Simulation summary

[HSE06 ΔSCF on r2SCAN geometries] monoclinic HfO2 in P21/c, interstitial N, charge +1, atom: O with 1 N at 1.47 Å and 3 Hf at 2.13 to 2.36 Å, 1.5 Å from the defect (remark: such values missed their lab check): ΔE_B(O 1s) relative to the same site in the perfect lattice = 2.45 eV, O 1s core-level shift with respect to the site-averaged pristine bulk value = 2.19 eV
[LAK ΔSCF on r2SCAN geometries] amorphous indium gallium oxide with an atomic In:Ga ratio of 1:1, O atom (neighbours Ga at 1.84 Å (which has 4 O), Ga at 1.85 Å (4 O), In at 2.10 Å (6 O)), defect-free, quenched sample 4 (remark: not checked against measurements; a learned potential made the glass): O 1s chemical shift in binding energy, referenced to the average of all O sites in the defect-free film = 0.25 eV
[LAK ΔSCF on r2SCAN geometries] In-Ga-Zn oxide (amorphous, 10:1:1 metal atomic ratio), O atom (neighbours In at 2.08 Å (which has 5 O), In at 2.19 Å (5 O), In at 2.21 Å (5 O), In at 2.27 Å (5 O)), defect-free, quenched sample 1 (remark: not checked against measurements; a learned potential made the glass): O 1s chemical shift in binding energy, referenced to the average of all O sites in the defect-free film = 0.16 eV
[r2SCAN ΔSCF on r2SCAN+rVV10 geometries] clean Cu(111), O atom (bonded to C, and to Cu of the surface) of intact adsorbed MeCHO, coverage 1.14 per nm² (remark: not checked against measurements): core-level O 1s binding-energy shift (relative to O bonded to C in gaseous MeCHO, after adding the adsorbate-free surface's work function) = -1.81 eV, initial-state part of the O 1s shift (relative to O bonded to C in gaseous MeCHO, after adding the adsorbate-free surface's work function) = 2.14 eV, final-state (screening) part of the O 1s shift (relative to O bonded to C in gaseous MeCHO, after adding the adsorbate-free surface's work function) = -3.95 eV
[HSE06 ΔSCF on r2SCAN geometries] In-Ga-Zn oxide (amorphous, 2:2:1 metal atomic ratio), O atom (of a hydroxyl; neighbours In at 2.17 Å (which has 6 O), In at 2.26 Å (5 O), In at 2.46 Å (6 O); H at 0.988 Å; 0.99 Å from the defect) at interstitial H (charge -1; as a hydroxyl; nearest metals Zn at 2.5 Å, In at 2.6 Å, In at 2.6 Å, Zn at 2.9 Å and Ga at 3.0 Å) (remark: a learned potential made the glass; metals trap two of the electrons, and in HSE06 such forms are almost never as stable as charge +1; includes a lasting rearrangement of the glass; without the cell's charged background, about 0.2 eV higher per unit of positive charge): O 1s chemical shift in binding energy, referenced to the average of all O sites in the defect-free film = 0.80 eV
[r2SCAN ΔSCF] amorphous In-Ga-Zn oxide (In:Ga:Zn = 1:1:4), O atom (neighbours Ga at 1.90 Å (which has 5 O), In at 2.10 Å (6 O), Zn at 2.11 Å (4 O), Zn at 2.20 Å (4 O); 2.79 Å from the defect) at an O vacancy (charge 0; the missing O was bonded to 1 Ga and 3 Zn; nearest metals Zn at 1.5 Å, Ga at 1.6 Å, Zn at 2.2 Å, Zn at 2.6 Å and Zn at 2.8 Å) (remark: not checked against measurements; a learned potential made the glass; includes a lasting rearrangement of the glass): O 1s chemical shift in binding energy, referenced to the average of all O sites in the defect-free film = -0.14 eV
[r2SCAN ΔSCF on HSE06 geometries] SiO₂ on (001) silicon, O atom (bonded to 2 Si at 1.60 to 1.65 Å with an angle of 129°; 3.4 Å from the defect's centre; 1.4 Å into the amorphous SiO2 from the interface) at a Si dangling bond (backed by three Si, a model of the Pb1 centre) (charge -1; 0.4 Å into the Si from the interface) in a stack (remark: atoms' shifts narrowly missed their lab check; one small model of the interface): O 1s core-level shift with respect to the mean binding energy in the interior of a-SiO₂ without the defect = -1.51 eV
[PBEsol ΔSCF on r2SCAN+rVV10 geometries] p(2×1)-O/Mo(110) (0.5 ML, threefold hollow), O atom (in CH3O3S; bonded to S; accepting an H bond from O) of reacted MeSO3H (split into CH3O3S (on Mo) and H (on O)), coverage 0.89 per nm² (remark: not checked against measurements; other products may be lower): core-level O 1s binding-energy shift (relative to O bonded to S in gaseous MeSO3H, after adding the adsorbate-free surface's work function) = -0.91 eV
[r2SCAN ΔSCF] non-crystalline InGaZnO₄ formed by cooling at 270 kelvin per picosecond, O atom (of a hydroxyl; neighbours Ga at 1.92 Å (which has 4 O), Zn at 2.17 Å (4 O), In at 2.19 Å (6 O); H at 0.989 Å; 0.99 Å from the defect) at interstitial H (charge +1; as a hydroxyl; nearest metals Ga at 2.4 Å, Zn at 2.6 Å, Ga at 2.6 Å, In at 2.7 Å and In at 2.7 Å) (remark: a learned potential made the glass; without the cell's charged background, about 0.2 eV higher per unit of positive charge): O 1s chemical shift in binding energy, referenced to the average of all O sites in the defect-free film = 1.77 eV
[PBEsol ΔSCF on r2SCAN geometries] tetragonal TiSrO₃ in I4/mcm, No. 140, oxygen–titanium divacancy, charge -2, on the O site with 2 Ti at 1.96 Å and 4 Sr at 2.67 to 2.85 Å, atom: O with 1 Ti at 1.78 Å and 4 Sr at 2.57 to 2.74 Å, 2.1 Å from the defect (remark: such values missed their lab check): ΔE_B(O 1s) relative to the same site in the perfect lattice = -0.45 eV, O 1s core-level shift with respect to the site-averaged pristine bulk value = -0.44 eV
[r2SCAN ΔSCF on r2SCAN+rVV10 geometries] bare W(110), O atom (bonded to 3 W of the surface; one of 3 alike) of reacted O3 (split into 3 × O (on W)), coverage 0.88 per nm² (remark: not checked against measurements; other products may be lower): ΔE_B(O 1s) vs. O bonded to O in O₃(g), Φ of the adsorbate-free surface added = -6.34 eV, initial-state (IS) contribution to the O 1s core-electron binding energy (CEBE) shift from O bound to another O atom in gaseous O₃, corrected by adding the adsorbate-free substrate's work function = -1.77 eV, final-state part of ΔBE(O 1s) vs. O bonded to O in O₃(g) (work function Φ of the adsorbate-free surface added) = -4.57 eV
[r2SCAN ΔSCF on HSE06 geometries] Si₀.₇₅Ge₀.₂₅(110)/SiO₂ heterostructure with the Si₀.₇₅Ge₀.₂₅ epitaxially strained to Si, O atom (bonded to 2 Si at 1.61 Å with an angle of 142°; 4.1 Å from the defect's centre; 3.6 Å into the amorphous SiO2 from the interface) at a Si dangling bond (backed by three O) (charge 0; spin moment 1 μB; 4.3 Å into the amorphous SiO2 from the interface) in a stack (remark: atoms' shifts narrowly missed their lab check; one small model of the interface; the mean of any spin-split line): O 1s core-level shift (CLS) referenced to the same atom in the defect-free cell = 0.00 eV
[HSE06 ΔSCF on r2SCAN geometries] rutile TiO2 in P42/mnm, vacancy of O next to a vacancy of Ti, charge -2, atom: O with 3 Ti at 1.77 to 2.05 Å, 4.0 Å from the defect (remark: such values missed their lab check): ΔE_B(O 1s) relative to the perfect crystal = 0.60 eV
[PBEsol ΔSCF on r2SCAN geometries] alpha-quartz GeO₂, substitutional sulfur on the oxygen site, charge 0, atom: O with 2 Ge at 1.75 Å, 3.0 Å from the defect (remark: such values missed their lab check): ΔE_B(O 1s) relative to the perfect crystal = -0.22 eV
[LAK ΔSCF on r2SCAN geometries] m-ZrO₂(010) with TiN(001) top and bottom electrodes and 5.5 additional O atoms per nm², O atom (bonded to 1 Ti at 1.91 Å and 2 Zr at 2.07 to 2.14 Å; bonded to the added Ti; 4.3 Å into the monoclinic ZrO2(010) from the electrode's outer plane) at Ti on Zr's site (3.0 Å into the monoclinic ZrO2(010) from the electrode's outer plane) in a stack (remark: atoms' shifts narrowly missed their lab check; one small model of the interface): O 1s core-level shift (CLS) referenced to the same atom in the defect-free cell = 0.11 eV
[HSE06 ΔSCF on r2SCAN+rVV10 geometries] hydroxyl-covered monoclinic ZrO₂(1̄11) with a bridging OH density of 4.5 × 10¹⁴ cm⁻², O atom (in C6H18N3O3Zr; bonded to 2 O) of the adsorbed product of the step O-Zr(NMe2)3* + O3 → O-Zr(NMe2)2(NMeCH2-OOOH)* (earlier: Zr(NMe2)4 binds at O-H and loses NMe2 as HNMe2), coverage 0.75 per nm² (remark: not checked against measurements; the product may have lower forms; less sure, as electrons probably drifted into a level that the hole pulls down): core-level O 1s binding-energy shift (relative to O bonded to 2 O in gaseous O3) = -7.41 eV
[PBEsol ΔSCF on HSE06 geometries] monoclinic HfO2(001) on amorphous SiO2, O atom (bonded to 1 Si at 1.69 Å and 2 Hf at 2.12 Å; 2.8 Å from the defect's centre; 0.1 Å into the monoclinic HfO2 from the interface) at interstitial H (charge -1; 2.3 Å into the amorphous SiO2 from the interface) in a stack (remark: atoms' shifts narrowly missed their lab check; one small model of the interface; includes a wider rearrangement of the stack; atoms move off their sites): O 1s XPS chemical shift from the mean line inside the monoclinic HfO₂ layer of the defect-free stack = 0.48 eV, initial-state binding-energy shift ΔE_init of O 1s w.r.t. the interior average of pristine monoclinic-phase HfO₂ = -0.10 eV, final-state component of the O 1s CLS vs. the mean line in the interior of pristine m-HfO₂ = 0.58 eV
[PBEsol ΔSCF on r2SCAN geometries] monoclinic HfO2(001) between TaC(001) electrodes, O atom (bonded to 3 Hf at 2.02 to 2.38 Å and 1 Ta at 2.20 Å; 2.1 Å into the monoclinic HfO2(001) from the electrode's outer plane) in a stack (remark: atoms' shifts narrowly missed their lab check; one small model of the interface; the shift's zero is unsure by a few tenths of an eV): oxygen 1s binding energy minus its average over the monoclinic HfO₂(001) region 3 to 5.5 Å away from the metal = -0.11 eV, initial-state component of the O 1s binding-energy shift, referenced to the average peak position in m-HfO₂(001) between 3 and 5.5 Å from the metal = 0.06 eV, contribution of final-state effects to the oxygen 1s core-level shift, measured from the mean line of atoms lying 3 to 5.5 Å from the metal in monoclinic HfO₂(001) = -0.17 eV
[PBEsol ΔSCF on r2SCAN geometries] alpha-SnO in P4/nmm, No. 129, substitutional fluorine on the oxygen site, charge +1, atom: O with 4 Sn at 2.15 to 2.26 Å, 3.9 Å from the defect (remark: such values missed their lab check): ΔE_B(O 1s) relative to the perfect crystal = 0.31 eV
[r2SCAN ΔSCF] corundum (Al₂O₃), carbon in an interstitial position, charge +2, atom: O with 1 C at 1.51 Å and 3 Al at 1.96 to 2.05 Å, 1.5 Å from the defect (remark: such values missed their lab check; metastable, as the same atoms form a lower defect): ΔE_B(O 1s) relative to the perfect crystal = 2.58 eV, initial-state O 1s binding-energy shift with respect to the pristine crystal = 2.94 eV, final-state contribution to the O 1s core-level shift relative to the perfect crystal = -0.36 eV
[HSE06 ΔSCF on r2SCAN geometries] bixbyite Sc₂O₃, defect pair of a scandium-site vacancy and hydrogen in an interstitial position, charge -2, on the Sc site with 6 O at 2.08 to 2.16 Å, atom: O with 3 Sc at 1.97 to 2.06 Å, 2.4 Å from the defect (remark: such values missed their lab check): ΔE_B(O 1s) relative to the perfect crystal = -1.27 eV
[PBEsol ΔSCF on r2SCAN+rVV10 geometries] dried amorphous SiO2, with strained, exposed Si and 1.4 free OH per nm², O atom (in C5H13AlO; bonded to C and Al, and to Si of the surface) of reacted AlMe2(OiPr) (inserted into a surface Si-O bond), coverage 0.69 per nm² (remark: not checked against measurements; one small patch, and a learned potential made the glass; the surface is metastable, as it has a lower form; other products may be lower): O 1s core-level shift (CLS) referenced to the O with bonded neighbors C and Al in the free Me2Al(OiPr) molecule = 2.31 eV
[HSE06 ΔSCF on r2SCAN geometries] 4H-SiC in P63mc, As on Si's site next to interstitial O, 4H polytype, charge -1, on the Si site with 4 C at 1.88 to 1.89 Å, atom: O with 3 Si at 1.73 to 1.74 Å, part of the defect (remark: such values missed their lab check): O 1s BE shift referenced to the oxygen-on-carbon defect with charge +2 = -5.03 eV
[HSE06 ΔSCF on r2SCAN geometries] amorphous indium zinc oxide with an atomic In:Zn ratio of 1:1, O atom (neighbours Zn at 1.97 Å (which has 4 O), Zn at 2.04 Å (4 O), In at 2.09 Å (5 O), In at 2.18 Å (6 O); 2.69 Å from the defect) at an O vacancy holding one H (charge +1; as H on metal; the missing O was bonded to 2 In and 1 Zn; nearest metals In at 2.0 Å, Zn at 2.1 Å, In at 2.2 Å, In at 3.1 Å and Zn at 3.7 Å) (remark: not checked against measurements; a learned potential made the glass; without the cell's charged background, about 0.2 eV higher per unit of positive charge): O 1s chemical shift in binding energy, referenced to the average of all O sites in the defect-free film = -0.16 eV
[HSE06 ΔSCF on r2SCAN+rVV10 geometries] Si(100)-p(2×2) (clean, buckled dimers), O atom (bonded to C, and to Si of the surface) of intact adsorbed CF3COOH, coverage 0.85 per nm² (remark: not checked against measurements; at best metastable, as a reacted form is lower): ΔBE(O 1s) vs. O bonded to C in CF₃COOH(g) = -2.98 eV
[r2SCAN ΔSCF on HSE06 geometries] amorphous HfO₂/amorphous InGaZnO₄ heterostructure, O atom (bonded to 2 Ga at 1.84 to 1.88 Å and 1 In at 2.07 Å; 4.5 Å from the defect's centre; 4.3 Å into the amorphous InGaZnO4 from the interface) at an O vacancy (charge +2; 6.5 Å into the amorphous InGaZnO4 from the interface) in a stack (remark: atoms' shifts narrowly missed their lab check; one small model of the interface): O 1s core-level shift with respect to the mean binding energy in the interior of a-InGaZnO₄ without the defect = 0.54 eV
[r2SCAN ΔSCF] In-Ga-Zn oxide (amorphous, 1:1:2 metal atomic ratio), O atom (of a hydroxyl; neighbours Ga at 1.88 Å (which has 4 O), Zn at 2.03 Å (3 O), In at 2.30 Å (6 O); H at 1.033 Å; 1.03 Å from the defect) at interstitial H (charge -1; as a hydroxyl; nearest metals Ga at 2.3 Å, Zn at 2.4 Å, Zn at 2.5 Å, Ga at 2.6 Å and In at 2.8 Å) (remark: a learned potential made the glass; metals trap two of the electrons, and in HSE06 such forms are almost never as stable as charge +1; includes a lasting rearrangement of the glass; without the cell's charged background, about 0.2 eV higher per unit of positive charge): O 1s chemical shift in binding energy, referenced to the average of all O sites in the defect-free film = 1.52 eV
[PBEsol ΔSCF on HSE06 geometries] amorphous HfO₂/amorphous In₃GaZn₂O₈ heterostructure, O atom (bonded to 3 In at 2.05 to 2.25 Å and 1 Hf at 2.26 Å; 0.7 Å into the amorphous In3GaZn2O8 from the interface) in a stack (remark: atoms' shifts narrowly missed their lab check; one small model of the interface): E_B − ⟨E_B⟩ for O 1s (average taken inside the amorphous In₃GaZn₂O₈) = 0.04 eV, initial-state shift ΔE_B of the O 1s level relative to its mean in the interior of the amorphous In₃GaZn₂O₈ = 0.12 eV, screening contribution to the O 1s binding energy shift relative to the average in the amorphous In₃GaZn₂O₈ interior = -0.08 eV
[HSE06 ΔSCF] ZnO(112̄0) with an amorphous Al₂O₃ overlayer, O atom (bonded to 3 Al at 1.79 to 2.09 Å and 1 Zn at 2.10 Å; 0.7 Å into the amorphous Al2O3 from the interface) in a stack (remark: atoms' shifts narrowly missed their lab check; one small model of the interface; includes this model's interface dipole): O 1s core-electron binding energy shift (ΔCEBE), with the ZnO interior average set to zero = 0.88 eV
[r2SCAN ΔSCF] w-AlN, defect pair of substitutional carbon on the nitrogen site and substitutional oxygen on the nitrogen site, charge 0, atom: O with 4 Al at 1.93 to 2.03 Å, part of the defect (remark: such values missed their lab check): O 1s BE shift referenced to the oxygen-on-nitrogen defect with charge +1 = -0.65 eV, initial-state term of ΔE_B(O 1s) (reference: O on the N site, defect charge +1) = -0.63 eV, final-state screening term in ΔE_B(O 1s) relative to O_N(q = +1) = -0.02 eV
[HSE06 ΔSCF on r2SCAN geometries] ZrHfO₄ in Pc, No. 7, defect pair of a hafnium-site vacancy and hydrogen in an interstitial position, polar orthorhombic phase, Hf and Zr in alternate (001) planes, charge -1, atom: O with 1 O at 1.48 Å, 1 Hf at 2.13 Å and 2 Zr at 2.26 to 2.76 Å, 2.1 Å from the defect (remark: such values missed their lab check): ΔE_B(O 1s) relative to the same site in the perfect lattice = 1.97 eV, O 1s core-level shift with respect to the site-averaged pristine bulk value = 1.73 eV
[r2SCAN ΔSCF on r2SCAN+rVV10 geometries] bare Ru(0001), O atom (bonded to S, and to Ru of the surface; one of 2 alike) of intact adsorbed MeSO3H, coverage 0.99 per nm² (remark: not checked against measurements; at best metastable, as a reacted form is lower): core-level O 1s binding-energy shift (relative to O bonded to S in gaseous MeSO3H, after adding the adsorbate-free surface's work function) = -0.61 eV, initial-state part of the O 1s shift (relative to O bonded to S in gaseous MeSO3H, after adding the adsorbate-free surface's work function) = 2.14 eV, final-state (screening) part of the O 1s shift (relative to O bonded to S in gaseous MeSO3H, after adding the adsorbate-free surface's work function) = -2.75 eV